At the rev-vdW-DF2 level, VCl$_{2}$ in C2/m, no. 12 (remark: open d shells are described poorly without a U) shows a shortest Cl-Cl distance of 3.373 Å and a shortest Cl-V distance of 2.457 Å.

According to rev-vdW-DF2, TaCl$_{5}$ in C2/m, no. 12 (remark: has imaginary modes) has a shortest Cl-Cl distance of 3.252 Å and a shortest Cl-Ta distance of 2.273 Å.

According to rev-vdW-DF2, MoCl3 in C2/c (remark: open d shells are described poorly without a U) has a shortest Cl-Cl distance of 3.216 Å, a shortest Cl-Mo distance of 2.360 Å and a shortest Mo-Mo distance of 2.646 Å.

At the rev-vdW-DF2 level, Nb3Cl8 in P-3m1 (remark: open d shells are described poorly without a U) shows a shortest Cl-Cl distance of 3.328 Å, a shortest Cl-Nb distance of 2.435 Å and a shortest Nb-Nb distance of 2.807 Å.

At the rev-vdW-DF2 level, CdCl2-type CoCl$_{2}$ (remark: open d shells are described poorly without a U) shows a shortest Cl-Cl distance of 3.354 Å and a shortest Cl-Co distance of 2.424 Å.